{"formula": "Na3As-type sodium phosphide", "xc": "DFT (PBE)", "remark": "without LO-TO splitting", "maximum zone-center phonon frequency (no LO-TO splitting) [cm-1]": 237}
{"formula": "CaSrC2O6", "sg": "Pmc2_1", "case": "+2.25% (001) biaxial strain", "xc": "DFT-LDA", "average electron effective mass [m_0]": 1.21}
{"formula": "CaAgGe", "sg": "P-62m", "case": "+0.5% biaxial strain in the (0001) plane", "xc": "DFT (PBEsol)", "atomic volume [A^3/atom]": 20.9}
{"formula": "AlAuSb4O12", "sg": "P2/m", "xc": "DFT (PBE)", "density ρ [g/cm^3]": 6.691, "average nearest-neighbor distance [Å]": 2.029, "lattice parameter along the a axis [Å]": 4.572, "lattice constant b [Å]": 9.342, "unit-cell edge length c [Å]": 5.247, "β angle of the conventional unit cell [°]": 90.35}
{"formula": "TaZrSi2", "sg": "Cmmm", "xc": "PET-MAD-S 1.6 (machine-learned potential)", "GH [GPa]": 37.69, "Young's modulus (Voigt–Reuss–Hill average) [GPa]": 103.2, "Poisson's ratio (Voigt–Reuss–Hill average)": 0.369, "isotropic aggregate VP [km s⁻¹]": 4.761, "transverse wave speed cT in a polycrystalline solid [km s⁻¹]": 2.167, "Debye temperature from elastic constants [K]": 282.9}
{"formula": "Ge2SiN4", "sg": "Cc", "xc": "HSE06@PBE", "theoretical Eg^dir [eV]": 4.252}
{"formula": "CoRhRuNb", "sg": "Pmmm", "xc": "DFT (PBEsol)", "formation energy [eV per atom]": -0.27}
{"formula": "Al3Ag", "sg": "Pm-3m", "xc": "r2SCAN meta-GGA", "atomic volume [A^3/atom]": 16.5}
{"formula": "Ru3TiCN3", "sg": "P3m1", "xc": "LAK", "remark": "doubtful: it includes the strain energy of another functional's geometry", "formation energy [eV per atom]": 0.09}
{"formula": "gadolinium bismuthide", "sg": "Fm-3m", "case": "-0.8% (111) biaxial strain", "xc": "DFT-LDA", "remark": "doubtful", "density of states within about 0.2 eV of the Fermi energy [states/eV per atom]": 0.158, "spin polarization P close to the Fermi level [%]": 14.66}
{"formula": "B2 AgMg", "sg": "Pm-3m", "case": "at 4 gigapascals", "xc": "DFT (PBEsol)", "lattice parameter along the a axis [Å]": 3.230, "density ρ [g/cm^3]": 6.514, "average nearest-neighbor distance [Å]": 2.797, "shortest Ag–neighbor distance in the first coordination shell [Å]": 2.797, "first-shell Ag bond distance (max.) [Å]": 2.797, "(V − V0)/V0 [%]": -4.777, "expt.": "AgMg (beta', Pm-3m) at ambient pressure: density = 6.013 g/cm³ (single crystal, 350 K); AgMg (β, cP2, Pm-3m) at ambient pressure: a = 3.31 Å"}
{"formula": "Ga4P2AsSb", "sg": "Cm", "xc": "GFN1-xTB (tight binding)", "remark": "without LO-TO splitting", "maximum zone-center phonon frequency (no LO-TO splitting) [cm-1]": 315}
{"formula": "ordered ReSe1.25Te0.75", "sg": "P3m1", "xc": "PBE+D3(BJ)", "total magnetic moment per atom [μ_B/atom]": 0.04}
{"formula": "villiaumite (sodium fluoride)", "xc": "DFT (PBE)", "lattice parameter along the a axis [Å]": 4.696, "density ρ [g/cm^3]": 2.692, "average nearest-neighbor distance [Å]": 2.348, "expt.": "a = 4.629 Å (rock salt), density = 2.8 g/cm³ (villiaumite, from specific gravity)"}
{"formula": "AlMn2Nb", "sg": "Fm-3m", "xc": "DFT (PBEsol)", "total magnetic moment per atom [μ_B/atom]": 0.50}
{"formula": "Zn2CdMgTe4", "sg": "Cm", "xc": "DFT-LDA", "atomic volume [A^3/atom]": 30.2}